DFT results

Q: What does GGA-PBEsol give for neutral interstitial oxygen in ferroelectric orthorhombic zirconium dioxide (24-atom cell, Zr-rich growth conditions)?
A: The E_form is 6.78 eV.

Task: estimate the GGA-PBE result for InGaPAs [Cm].
Answer: shortest interatomic distance d_min 2.380 Å

Q: What does TPSS give for the (10-10) surface of Pb3S2Se [P-3m1, trigonal] (d_slab = 7.3 Å) (remark: doubtful: it includes the strain energy of another functional's geometry)?
A: The surface energy σ is 0.36 J/m^2.

Q: What does GGA-PBE give for a carbon substitutional on nitrogen (next to 3 Al and 3 Y) in YScAl2N4 [R-3m, rhombohedral] (1/16 substitution) (remark: doubtful)?
A: The total spin moment per cell is 0.436 μ_B and the largest atomic spin magnetic moment is 0.218 μ_B.

Q: What does GGA-PBE give for ThCr2Si2-type BaNi2As2?
A: The E_form is -0.67 eV atom⁻¹.

Q: What does LDA (VWN) give for the (001) surface of MnCu5 [P2/m, monoclinic] (d_slab = 19.0 Å) (remark: doubtful: it includes the strain energy of another functional's geometry)?
A: The surface energy σ is 1.75 J/m^2.

Task: estimate the WC result for a mercury substitutional on aluminum in RhCuAl2 [P4/mmm, tetragonal] (1/16 substitution).
Answer: N(E) within ~0.4 eV of EF 0.316 states/eV per atom

Q: What does GGA-PBE give for Ga4AsP3 [P-43m, cubic]?
A: The isotropic aggregate VP is 5.635 km s⁻¹, the aggregate shear-wave velocity VS is 3.353 km s⁻¹ and the θD from the mean sound velocity is 397.3 K.